DFT results

Within PBE0-D3(BJ), the gas-phase reaction NbO(OH)3 → NbO(OH)2 + OH is found to have a Nb-O internuclear distance to the outgoing ligand in the undissociated reactant of 1.903 angstrom, a total Mayer-Wiberg bond order to the leaving ligand of 0.92, a relaxed force constant of the bond that breaks of 373 N/m, a net charge on the dissociating ligand in the undissociated reactant from Bader analysis of -0.60 e and a vertical electronic dissociation energy (unrelaxed fragments) of 514 kJ mol⁻¹.
The V_Ni–N complex in orthorhombic NiSi [Pnma, no. 62] was studied in r2SCAN (remark: not checked against measurements), where its log10 of the vacancy-to-host-atom ratio at which half of the nitrogen is trapped at 100 °C equals -27.0, its log10 of the vacancy-to-host-atom ratio at which half of the nitrogen is trapped at 400 °C equals -15.1 and its log10 of the vacancy-to-host-atom ratio at which half of the nitrogen is trapped at 800 °C equals -9.6.
Within r²SCAN on r²SCAN+rVV10 geometries, the adsorbed product of the step O-H* + HfCl4 → O-HfCl3* + HCl on hydroxylated β-Ga₂O₃(010) (5.8 terminal OH/nm², 5.8 bridging OH/nm²) (at a coverage of 0.73/nm²) (remark: the product may have lower forms) is found to have a ΔE_vac relative to the adsorbate-free surface of 0.71 eV.
An O atom (in C2H7HfO2S; bonded to C and Hf; one of 2 alike) of the adsorbed product of the step O-Hf(OMe)3* + H2S → O-Hf(OMe)2(SH)* + MeOH (earlier: Hf(OMe)4 monomer binds at O-H and loses OMe as MeOH) on OH-terminated α-cristobalite SiO₂(101) bearing 4.9 single Si–OH groups per square nanometer (at a coverage of 0.61/nm²) was studied in r²SCAN ΔSCF on r²SCAN+rVV10 geometries (remark: not checked against measurements; the product may have lower forms), where its O 1s CLS vs. the central O of C–O–Hf in gaseous Hf(OMe)4 equals 0.32 eV, its initial-state part of the O 1s shift (relative to O bonded to C and Hf in gaseous Hf(OMe)4) equals 1.01 eV and its final-state (screening) part of the O 1s shift (relative to O bonded to C and Hf in gaseous Hf(OMe)4) equals -0.69 eV.
Within transition-state theory on r²SCAN+rVV10, the reaction N-H* + SiH4 → N-SiH3* + H2 (first ligand exchange) on β-Si3N4(0001) with 6.0 NH2 and 6.0 NH per nm² (1.50 nm² cell) (remark: this method missed its lab check on barriers) is found to have a log₁₀ of the first-order rate constant for reaction from the adsorbed state, in s⁻¹, at 300 °C of -0.2 and a log₁₀ of the first-order rate constant for reaction from the adsorbed state, in s⁻¹, at 400 °C of 1.5.
An O atom (bonded to 4 In; 2.38 Å from the defect) at an O vacancy (charge +2; the missing O was bonded to 4 In; nearest metals In at 2.2 Å, In at 2.2 Å, In at 2.7 Å, In at 3.4 Å and In at 3.7 Å) in a-InGaZnO (In:Ga:Zn = 4:1:1) was studied in r2SCAN (remark: such values missed their lab check; a learned potential made the glass; includes a lasting rearrangement of the glass), where its C_Q (e²qQ/h) of ¹⁷O equals -3.04 MHz and its EFG tensor asymmetry equals 0.85.
An O atom (bonded to 1 In, 1 Ga and 1 Zn; 1.77 Å from the defect) at interstitial H (charge +1; as a hydroxyl; nearest metals Zn at 2.4 Å, In at 2.5 Å, Ga at 2.5 Å, Ga at 2.5 Å and Zn at 2.6 Å) in a-InGaZnO (In:Ga:Zn = 2:1:2) was studied in HSE06 on r²SCAN geometries (remark: such values missed their lab check; a learned potential made the glass; the sign means little, as η is near 1), where its C_Q (e²qQ/h) of ¹⁷O equals -2.07 MHz.
the Σ25 (430)[001] symmetric tilt grain boundary in fcc Ir was studied in PBEsol+SOC + Landauer transport (remark: the same calculation in r2SCAN missed its lab check), where its Sharvin-corrected specific resistance equals 0.433 fΩ m², its R̄ equals 45.6 % and its G/A (Landauer) equals 1.054 ×10¹⁵ S/m².
An O atom (bonded to 1 In and 2 Ga; 2.94 Å from the defect) at an O vacancy (charge 0; the missing O was bonded to 1 In, 1 Ga and 1 Zn; nearest metals In at 1.4 Å, Zn at 1.9 Å, Zn at 2.7 Å, Ga at 3.1 Å and In at 3.4 Å) in a-InGaZnO (In:Ga:Zn = 4:2:3) was studied in r2SCAN (remark: not checked against measurements; a learned potential made the glass; with the core hole its sign may differ), where its initial-state O 1s core-level shift (CLS) from the mean O binding energy in the defect-free film equals 0.24 eV and its initial-state ΔBE(O 1s) vs. the same atom without the defect equals 0.25 eV.
Within r²SCAN+rVV10 on rescaled rev-vdW-DF2 geometries, a single W dopant replacing a host atom 1.8 Å under the Cu(100) surface (remark: the same calculation in rev-vdW-DF2 missed its lab check on pure metals) is found to have an energy to replace one copper atom with tungsten using the elemental solids as reservoirs of 2.21 eV and a segregation energy ΔE_seg referenced to a like site 5.4 Å beneath the surface (negative values favour this site) of 0.01 eV.
Within PBEsol on r²SCAN+rVV10 geometries, rutile TiO2 with 4 Ga for Ti and 2 O vacancies in 8 formula units (lowest arrangement found, stress-free, space group P1, the ideal rutile cell's axes a ≤ b) (remark: this method missed its lab check; the rutile cell is probably only metastable) is found to have an a-axis high-frequency permittivity ε∞ of 5.10, a relative permittivity at optical frequencies for E ∥ b of 5.17 and a cc component of the high-frequency dielectric tensor ε∞ of 5.78.
an O vacancy near the interface of amorphous HfO2 on amorphous InGaZn4O7 (0.2 Å into the amorphous HfO2 from interface 1, total charge +2, reaction: H in the O vacancy + H on a nearby anion → the vacancy + H2) was studied in r²SCAN + transition-state theory with a kT/h prefactor (remark: one path at one site in one model; not checked against measurements), where its base-10 logarithm of the zero-point-corrected forward rate in s⁻¹ at 125 °C equals 2.7, its base-10 logarithm of the zero-point-corrected forward rate in s⁻¹ at 400 °C equals 7.1, its log10(k_rev/s⁻¹) with zero-point energy correction at 125 °C equals -1.4 and its log10(k_rev/s⁻¹) with zero-point energy correction at 400 °C equals 4.7.
Within ωB97M-V//ωB97X-D3(BJ), the gas-phase dissociative electron attachment e⁻ + ZnMe(hmds) → ZnMe⁻ + hmds (hmds: bis(trimethylsilyl)amido) (remark: not checked against measurements) is found to have a thermodynamic threshold (T = 0 K) of 3.26 eV.
Within LAK on r²SCAN geometries, a Zn atom (neighbours O at 1.93, 1.99, 2.05 and 2.08 Å; nearest metal Ga at 2.88 Å; 2.45 Å from the defect) at interstitial H (charge +1; as a hydroxyl; nearest metals Ga at 2.4 Å, Ga at 2.4 Å, Zn at 2.4 Å, Ga at 2.7 Å and Zn at 2.8 Å) in a-InGaZnO (In:Ga:Zn = 1:2:1) (remark: such values missed their lab check; a learned potential made the glass) is found to have a ⁶⁷Zn NQCC (C_Q) of -18.5 MHz and an EFG tensor asymmetry of 0.78.
an O vacancy decorated with NH near the interface of amorphous Al₂O₃ on amorphous InGaZnO₄ (in the amorphous Al₂O₃, 2.0 Å away from interface 1) was studied in HISS (remark: one site in one model; a metastable level in HSE06; the glass itself may hold the carrier; includes a wider rearrangement of the stack; the same calculation in HSE06 missed its lab check), where its trap energy ET − EV for the +2/+1 transition, with respect to the a-InGaZnO₄ valence band equals 2.97 eV.
Within ωB97M-V//ωB97X-D3(BJ), the gas-phase dissociation Te(tBu)F⁻ → TeF⁻ + tBu (remark: not checked against measurements) is found to have a dissociation energy at 0 K of 0.99 eV.
Within BEEF-vdW on rescaled rev-vdW-DF2 geometries, W in place of one N atom in the top plane of the N-terminated ε-TaN(10-11) surface (W relaxes off the site) (remark: the same calculation in rev-vdW-DF2 missed its lab check on pure metals) is found to have a substitution energy (W taken from solid W, N returned to gaseous NH3 minus 3/2 H2) of 4.50 eV.
CH₂CHCH₂ on Co/Si-terminated CoSi₂(110) was studied in r²SCAN+rVV10//rev-vdW-DF2 (remark: the same calculation in rev-vdW-DF2 missed its lab check), where its E_f (vs. CH₄(g), H₂(g)) equals 2.26 eV.
the bcc W(110) / about 10 Å of melt-quenched W2B / bcc W(110) junction (the lowest in energy of 3 small samples, listed from the bottom up, close-packed rows parallel) was studied in r2SCAN (remark: a learned potential made the glass; the film has reacted with the leads), where its mean Bader charge of the interlayer's B atoms equals -1.00 e and its mean Bader charge of the interlayer's W atoms equals 0.41 e.
A Cl atom (bonded to Ga of the surface) of reacted SiHCl3 (split into Cl2HSi (on O) and Cl (on Ga)) on amorphous InGaZnO4 with 6.9 OH per nm² (coverage 0.86 per nm²) was studied in HSE06 ΔSCF on r²SCAN+rVV10 geometries (remark: not checked against measurements; one small patch, and a learned potential made the glass; the surface is metastable, as it has a lower form; other products may be lower), where its EB(Cl 2p3/2) − EB(Cl 2p3/2, Cl bonded to Si in SiHCl₃ gas) equals -3.04 eV.
H atoms randomly occupying interstitial sites in cubic Al₃Sc [Pm-3m, no. 221] (2.9 per 100 lattice sites, initial site selected by a machine-learning potential) was studied in r²SCAN on PBEsol geometries (remark: the interstitials may not be on their most stable site), where its rough proportion of the projected density of states (PDOS) at the Fermi energy due to scandium equals 70 %, its rough proportion of the projected density of states (PDOS) at the Fermi energy due to aluminum equals 30 % and its rough proportion of the projected density of states (PDOS) at the Fermi energy due to hydrogen equals 0.0 %.
the gas-phase electron-impact dissociative ionization e + SiCl₂(OH) → SiCl(OH)⁺ + Cl + 2e was studied in ωB97M-V//ωB97X-D3(BJ) (remark: not checked against measurements), where its thermodynamic threshold (T = 0 K) equals 12.01 eV.
gaseous SnHEt3 (name: triethylhydridotin) was studied in ωB97M-V without VV10//ωB97X-D3(BJ), where its magnitude of the dipole moment equals 0.64 D.
A surface O atom (bonded to 2 Al, and to Hf of the adsorbate; accepting an H bond from O; level with the adsorbate-free surface's top heavy atom) beside the adsorbed product of the step O-H* + HfCl4 → O-HfCl3* + HCl on hydroxylated α-Al₂O₃(0001) slab carrying 15.3 bridging OH groups per square nanometer of surface (at a coverage of 0.73/nm²) was studied in r²SCAN ΔSCF on r²SCAN+rVV10 geometries (remark: its lab check passed, but had no case like this; the product may have lower forms), where its O 1s BE (vs. E_vac of the adsorbate-free surface, one-point calibration to experiment) equals 534.13 eV, its O 1s core-level shift with respect to the substrate line equals -0.11 eV, its O 1s XPS shift due to initial-state effects, measured from the substrate's own peak equals 0.09 eV and its ΔBE_final(O 1s) vs. substrate peak equals -0.20 eV.